Computed values

[DD-PBE0 on HSE06 geometries] zinc-blende BN, interstitial H atom paired with S at the N position (H_i–S_N), Q = +1, S = 1/2, point group ~Cs (remark: this charge is never the stable one): spin population summed over all B atoms = 0.56 electrons, spin population summed over all H atoms = 0.14 electrons, spin population summed over all N atoms = 0.27 electrons, spin population summed over all S atoms = 0.04 electrons